Computed values

HSE06@PBE run on Ge2BiSb3Te8 (space group Pm), 2D form, 1 monolayer (remark: doubtful) finished: E_vac − E_CBM = 3.99 eV